First-principles data

Q: What does r²SCAN with a full core hole give for an O atom (neighbours Ga at 1.86 Å (which has 4 O), Ga at 1.87 Å (4 O), Ga at 1.90 Å (4 O)) in glassy Ga2O3 (sample 7, generated by quenching, no defect introduced, smeared by 1 eV, energy axis anchored to the peak position measured for ZnO) (remark: not checked against measurements; a learned potential made the glass)?
A: The O K-edge absorption intensity at the top of peak 1 of 3 (as a cross section) is 1.19 Mb, the O K-edge XAS peak cross-section (peak 2 of 3) is 1.17 Mb and the maximum cross-section of the 3rd of 3 peaks in the O K-edge absorption spectrum is 0.37 Mb.

Task: estimate the r²SCAN with half a core hole result for an O atom (neighbours Zn at 1.90 Å (which has 4 O), In at 2.08 Å (5 O), In at 2.10 Å (6 O)) in amorphous In-Ga-Zn oxide (In:Ga:Zn = 3:2:1) (defect-free, quenched sample 6, 1 eV broadening, energy scale calibrated to ZnO's measured peak) (remark: not checked against measurements; a learned potential made the glass).
Answer: O K-edge absorption intensity at the top of peak 1 of 3 (as a cross section) 0.91 Mb, O K-edge XAS peak cross-section (peak 2 of 3) 0.67 Mb and maximum cross-section of the 3rd of 3 peaks in the O K-edge absorption spectrum 1.21 Mb

Task: estimate the r²SCAN with a full core hole result for an O atom (neighbours Ga at 1.85 Å (which has 4 O), Zn at 2.07 Å (5 O), Zn at 2.12 Å (5 O), In at 2.18 Å (6 O)) in glassy InGaZnO4 (sample 6, generated by quenching, no defect introduced, smeared by 1 eV, energy axis anchored to the peak position measured for ZnO) (remark: not checked against measurements; a learned potential made the glass).
Answer: O K-edge absorption intensity at the top of peak 1 of 3 (as a cross section) 1.26 Mb, O K-edge XAS peak cross-section (peak 2 of 3) 0.81 Mb and maximum cross-section of the 3rd of 3 peaks in the O K-edge absorption spectrum 0.44 Mb

Q: What does LAK with a full core hole on r²SCAN geometries give for an O atom (neighbours Ga at 1.80 Å (which has 4 O), Ga at 1.85 Å (5 O), Ga at 1.93 Å (5 O)) in amorphous InGaO_x (In/Ga = 1/5) (sample 1, generated by quenching, no defect introduced, smeared by 1 eV, energy axis anchored to the peak position measured for ZnO) (remark: not checked against measurements; a learned potential made the glass)?
A: The O K-edge absorption intensity at the top of peak 1 of 3 (as a cross section) is 1.14 Mb, the O K-edge XAS peak cross-section (peak 2 of 3) is 0.90 Mb and the maximum cross-section of the 3rd of 3 peaks in the O K-edge absorption spectrum is 0.88 Mb.

Task: estimate the LAK with a full core hole on r²SCAN geometries result for an O atom (neighbours Ga at 1.81 Å (which has 4 O), In at 2.11 Å (5 O), In at 2.13 Å (5 O)) in amorphous indium gallium zinc oxide with an atomic ratio of In:Ga:Zn = 2:1:1 (sample 5, generated by quenching, no defect introduced, smeared by 1 eV, energy axis anchored to the peak position measured for ZnO) (remark: not checked against measurements; a learned potential made the glass).
Answer: O K-edge absorption intensity at the top of peak 1 of 3 (as a cross section) 0.86 Mb, O K-edge XAS peak cross-section (peak 2 of 3) 1.01 Mb and maximum cross-section of the 3rd of 3 peaks in the O K-edge absorption spectrum 0.36 Mb

Task: estimate the r²SCAN with a full core hole result for an O atom (neighbours Ga at 1.89 Å (which has 4 O), Zn at 1.93 Å (4 O), In at 2.07 Å (6 O)) in amorphous indium gallium zinc oxide with an atomic ratio of In:Ga:Zn = 1:3:6 (sample 5, generated by quenching, no defect introduced, smeared by 1 eV, energy axis anchored to the peak position measured for ZnO) (remark: not checked against measurements; a learned potential made the glass).
Answer: O K-edge absorption intensity at the top of peak 1 of 4 (as a cross section) 0.93 Mb, O K-edge XAS peak cross-section (peak 2 of 4) 0.96 Mb, maximum cross-section of the 3rd of 4 peaks in the O K-edge absorption spectrum 0.73 Mb and absolute height of the 4th of 4 oxygen K-edge XAS peaks 0.56 Mb

Q: What does r²SCAN with half a core hole give for an O atom (neighbours Zn at 2.02 Å (which has 4 O), In at 2.10 Å (5 O), In at 2.17 Å (5 O), Zn at 2.39 Å (5 O)) in amorphous In-Ga-Zn oxide (In:Ga:Zn = 3:1:2) (defect-free, quenched sample 5, 1 eV broadening, energy scale calibrated to ZnO's measured peak) (remark: not checked against measurements; a learned potential made the glass)?
A: The O K-edge absorption intensity at the top of peak 1 of 3 (as a cross section) is 0.85 Mb, the O K-edge XAS peak cross-section (peak 2 of 3) is 0.90 Mb and the maximum cross-section of the 3rd of 3 peaks in the O K-edge absorption spectrum is 0.53 Mb.

Task: estimate the r²SCAN with half a core hole result for an O atom (of a hydroxyl; neighbours Ga at 1.90 Å (which has 5 O), In at 2.09 Å (6 O); H at 0.983 Å; 0.98 Å from the defect) at interstitial H (charge +1; as a hydroxyl; nearest metals Ga at 2.5 Å, Ga at 2.6 Å, Ga at 2.6 Å, Zn at 2.7 Å and In at 2.8 Å) in amorphous indium gallium zinc oxide with an atomic ratio of In:Ga:Zn = 2:3:1 (broadening = 1 eV, energy calibrated to expt. ZnO peak) (remark: not checked against measurements; a learned potential made the glass).
Answer: O K-edge absorption intensity at the top of peak 1 of 2 (as a cross section) 0.66 Mb and O K-edge XAS peak cross-section (peak 2 of 2) 1.14 Mb

Task: estimate the r²SCAN with half a core hole result for an O atom (neighbours Ga at 2.03 Å (which has 5 O), In at 2.08 Å (5 O), In at 2.11 Å (6 O), Ga at 2.12 Å (6 O)) in amorphous InGaO_x (In/Ga = 1/2) (sample 2, generated by quenching, no defect introduced, smeared by 1 eV, energy axis anchored to the peak position measured for ZnO) (remark: not checked against measurements; a learned potential made the glass).
Answer: O K-edge absorption intensity at the top of peak 1 of 2 (as a cross section) 0.96 Mb and O K-edge XAS peak cross-section (peak 2 of 2) 1.16 Mb

Task: estimate the r²SCAN with a full core hole result for an O atom (neighbours Zn at 1.94 Å (which has 4 O), In at 2.17 Å (5 O), In at 2.28 Å (5 O), In at 2.33 Å (5 O)) in amorphous In-Zn oxide (In:Zn = 2:1) (defect-free, quenched sample 3, 1 eV broadening, energy scale calibrated to ZnO's measured peak) (remark: not checked against measurements; a learned potential made the glass).
Answer: O K-edge absorption intensity at the top of peak 1 of 5 (as a cross section) 0.94 Mb, O K-edge XAS peak cross-section (peak 2 of 5) 0.82 Mb, maximum cross-section of the 3rd of 5 peaks in the O K-edge absorption spectrum 0.57 Mb, absolute height of the 4th of 5 oxygen K-edge XAS peaks 0.56 Mb and absolute height of the 5th of 5 oxygen K-edge XAS peaks 0.32 Mb

Task: estimate the r²SCAN with half a core hole result for an O atom (neighbours Ga at 1.87 Å (which has 4 O), Zn at 2.00 Å (4 O), Zn at 2.05 Å (4 O), Zn at 2.13 Å (4 O)) in amorphous Ga-Zn oxide (Ga:Zn = 1:2) (defect-free, quenched sample 7, 1 eV broadening, energy scale calibrated to ZnO's measured peak) (remark: not checked against measurements; a learned potential made the glass).
Answer: O K-edge absorption intensity at the top of peak 1 of 3 (as a cross section) 1.24 Mb, O K-edge XAS peak cross-section (peak 2 of 3) 1.20 Mb and maximum cross-section of the 3rd of 3 peaks in the O K-edge absorption spectrum 0.56 Mb

Q: What does LAK with a full core hole on r²SCAN geometries give for an O atom (neighbours Ga at 1.77 Å (which has 4 O), Ga at 1.85 Å (3 O), Zn at 2.20 Å (5 O); 3.14 Å from the defect) at an O vacancy (charge 0; the missing O was bonded to 2 Ga and 2 Zn; nearest metals Ga at 1.6 Å, Ga at 1.8 Å, Zn at 2.5 Å, Zn at 2.6 Å and Zn at 2.8 Å) in amorphous GaZnO_x (Ga/Zn = 2/1) (broadening = 1 eV, energy calibrated to expt. ZnO peak) (remark: not checked against measurements; a learned potential made the glass)?
A: The O K-edge absorption intensity at the top of peak 1 of 4 (as a cross section) is 0.76 Mb, the O K-edge XAS peak cross-section (peak 2 of 4) is 0.93 Mb, the maximum cross-section of the 3rd of 4 peaks in the O K-edge absorption spectrum is 0.72 Mb and the absolute height of the 4th of 4 oxygen K-edge XAS peaks is 0.46 Mb.

Q: What does r²SCAN with a full core hole give for an O atom (neighbours Zn at 1.92 Å (which has 4 O), Zn at 1.93 Å (4 O), In at 2.25 Å (5 O), In at 2.58 Å (6 O)) in amorphous In-Zn oxide (In:Zn = 1:2) (defect-free, quenched sample 4, 1 eV broadening, energy scale calibrated to ZnO's measured peak) (remark: not checked against measurements; a learned potential made the glass)?
A: The O K-edge absorption intensity at the top of peak 1 of 3 (as a cross section) is 0.88 Mb, the O K-edge XAS peak cross-section (peak 2 of 3) is 0.52 Mb and the maximum cross-section of the 3rd of 3 peaks in the O K-edge absorption spectrum is 0.50 Mb.

Task: estimate the r²SCAN with a full core hole result for an O atom (neighbours Ga at 1.89 Å (which has 5 O), Zn at 1.99 Å (4 O), Zn at 1.99 Å (4 O), Zn at 2.00 Å (4 O)) in amorphous indium gallium zinc oxide with an atomic ratio of In:Ga:Zn = 1:3:2 (sample 8, generated by quenching, no defect introduced, smeared by 1 eV, energy axis anchored to the peak position measured for ZnO) (remark: not checked against measurements; a learned potential made the glass).
Answer: oxygen K-shell absorption cross-section σ at the spectrum's only peak 1.29 Mb

Q: What does LAK with a full core hole on r²SCAN geometries give for an O atom (of a hydroxyl; neighbours In at 2.22 Å (which has 5 O), In at 2.23 Å (5 O), In at 2.23 Å (6 O); H at 1.019 Å; 1.02 Å from the defect) at interstitial H (charge +1; as a hydroxyl; nearest metals Ga at 2.4 Å, In at 2.6 Å, In at 2.6 Å, In at 2.7 Å and In at 2.9 Å) in amorphous InGaO_x (In/Ga = 1/1) (broadening = 1 eV, energy calibrated to expt. ZnO peak) (remark: not checked against measurements; a learned potential made the glass)?
A: The O K-edge absorption intensity at the top of peak 1 of 4 (as a cross section) is 0.86 Mb, the O K-edge XAS peak cross-section (peak 2 of 4) is 1.13 Mb, the maximum cross-section of the 3rd of 4 peaks in the O K-edge absorption spectrum is 1.16 Mb and the absolute height of the 4th of 4 oxygen K-edge XAS peaks is 0.42 Mb.

Task: estimate the LAK with a full core hole on r²SCAN geometries result for an O atom (neighbours Zn at 1.92 Å (which has 4 O), Zn at 1.97 Å (4 O), Ga at 1.99 Å (5 O), Zn at 2.08 Å (4 O)) in amorphous GaZnO_x (Ga/Zn = 1/5) (sample 1, generated by quenching, no defect introduced, smeared by 1 eV, energy axis anchored to the peak position measured for ZnO) (remark: not checked against measurements; a learned potential made the glass).
Answer: O K-edge absorption intensity at the top of peak 1 of 3 (as a cross section) 0.98 Mb, O K-edge XAS peak cross-section (peak 2 of 3) 0.88 Mb and maximum cross-section of the 3rd of 3 peaks in the O K-edge absorption spectrum 0.70 Mb

Q: What does LAK with a full core hole on r²SCAN geometries give for the mean spectrum of 8 random O atoms in amorphous indium gallium zinc oxide with an atomic ratio of In:Ga:Zn = 5:1:6 (sample 6, generated by quenching, no defect introduced, smeared by 1 eV, energy axis anchored to the peak position measured for ZnO) (remark: not checked against measurements; a learned potential made the glass)?
A: The oxygen K-shell absorption cross-section σ at the spectrum's only peak is 0.90 Mb.

Q: What does r²SCAN with half a core hole give for an O atom (neighbours Ga at 1.90 Å (which has 6 O), Ga at 2.00 Å (6 O), In at 2.14 Å (5 O)) in amorphous In-Ga-Zn oxide (In:Ga:Zn = 1:4:1) (defect-free, quenched sample 2, 1 eV broadening, energy scale calibrated to ZnO's measured peak) (remark: not checked against measurements; a learned potential made the glass)?
A: The O K-edge absorption intensity at the top of peak 1 of 3 (as a cross section) is 0.98 Mb, the O K-edge XAS peak cross-section (peak 2 of 3) is 1.22 Mb and the maximum cross-section of the 3rd of 3 peaks in the O K-edge absorption spectrum is 0.52 Mb.

Task: estimate the r²SCAN with a full core hole result for an O atom (neighbours Zn at 1.99 Å (which has 3 O), In at 2.13 Å (5 O), In at 2.25 Å (6 O), In at 2.41 Å (5 O); 2.51 Å from the defect) at an O vacancy (charge 0; the missing O was bonded to 2 In and 2 Zn; nearest metals Zn at 1.6 Å, Zn at 1.7 Å, In at 2.0 Å, In at 2.3 Å and Ga at 3.3 Å) in amorphous indium gallium zinc oxide with an atomic ratio of In:Ga:Zn = 5:1:3 (broadening = 1 eV, energy calibrated to expt. ZnO peak) (remark: not checked against measurements; a learned potential made the glass; the structure isn't a minimum in HSE06).
Answer: O K-edge absorption intensity at the top of peak 1 of 3 (as a cross section) 0.76 Mb, O K-edge XAS peak cross-section (peak 2 of 3) 0.91 Mb and maximum cross-section of the 3rd of 3 peaks in the O K-edge absorption spectrum 0.40 Mb

Task: estimate the r²SCAN with a full core hole result for an O atom (neighbours Ga at 1.86 Å (which has 4 O), Zn at 1.96 Å (4 O), Zn at 2.05 Å (4 O), In at 2.26 Å (6 O)) in amorphous indium gallium zinc oxide with an atomic ratio of In:Ga:Zn = 2:1:3 (sample 3, generated by quenching, no defect introduced, smeared by 1 eV, energy axis anchored to the peak position measured for ZnO) (remark: not checked against measurements; a learned potential made the glass).
Answer: O K-edge absorption intensity at the top of peak 1 of 2 (as a cross section) 1.08 Mb and O K-edge XAS peak cross-section (peak 2 of 2) 0.94 Mb

Task: estimate the r²SCAN with half a core hole result for an O atom (neighbours Ga at 1.84 Å (which has 4 O), Ga at 1.85 Å (4 O), Zn at 1.98 Å (4 O)) in amorphous GaZnO_x (Ga/Zn = 1/1) (sample 1, generated by quenching, no defect introduced, smeared by 1 eV, energy axis anchored to the peak position measured for ZnO) (remark: not checked against measurements; a learned potential made the glass).
Answer: O K-edge absorption intensity at the top of peak 1 of 3 (as a cross section) 1.20 Mb, O K-edge XAS peak cross-section (peak 2 of 3) 1.01 Mb and maximum cross-section of the 3rd of 3 peaks in the O K-edge absorption spectrum 0.55 Mb

Task: estimate the r²SCAN with half a core hole result for an O atom (neighbours Zn at 1.89 Å (which has 4 O), Zn at 1.96 Å (4 O), In at 2.11 Å (5 O)) in amorphous InZnO_x (In/Zn = 1/1) (sample 7, generated by quenching, no defect introduced, smeared by 1 eV, energy axis anchored to the peak position measured for ZnO) (remark: not checked against measurements; a learned potential made the glass).
Answer: O K-edge absorption intensity at the top of peak 1 of 2 (as a cross section) 1.00 Mb and O K-edge XAS peak cross-section (peak 2 of 2) 0.52 Mb

Task: estimate the r²SCAN with half a core hole result for an O atom (of a hydroxyl; neighbours In at 2.19 Å (which has 5 O), In at 2.31 Å (6 O), In at 2.47 Å (5 O); H at 0.974 Å; 0.97 Å from the defect) at interstitial H (charge +1; as a hydroxyl; nearest metals In at 2.6 Å, In at 2.7 Å, In at 3.1 Å, In at 3.3 Å and In at 3.4 Å) in glassy In2O3 (broadening = 1 eV, energy calibrated to expt. ZnO peak) (remark: not checked against measurements; a learned potential made the glass; includes a lasting rearrangement of the glass).
Answer: O K-edge absorption intensity at the top of peak 1 of 4 (as a cross section) 0.77 Mb, O K-edge XAS peak cross-section (peak 2 of 4) 0.78 Mb, maximum cross-section of the 3rd of 4 peaks in the O K-edge absorption spectrum 1.29 Mb and absolute height of the 4th of 4 oxygen K-edge XAS peaks 0.48 Mb

Task: estimate the r²SCAN with a full core hole result for an O atom (neighbours Ga at 1.91 Å (which has 5 O), Ga at 1.92 Å (5 O), Zn at 2.02 Å (5 O); 2.94 Å from the defect) at an O vacancy (charge 0; the missing O was bonded to 2 Ga and 2 Zn; nearest metals Ga at 1.5 Å, Ga at 1.7 Å, Zn at 2.5 Å, Zn at 2.6 Å and Ga at 3.3 Å) in amorphous GaZnO_x (Ga/Zn = 5/1) (broadening = 1 eV, energy calibrated to expt. ZnO peak) (remark: not checked against measurements; a learned potential made the glass).
Answer: O K-edge absorption intensity at the top of peak 1 of 3 (as a cross section) 1.18 Mb, O K-edge XAS peak cross-section (peak 2 of 3) 0.65 Mb and maximum cross-section of the 3rd of 3 peaks in the O K-edge absorption spectrum 0.75 Mb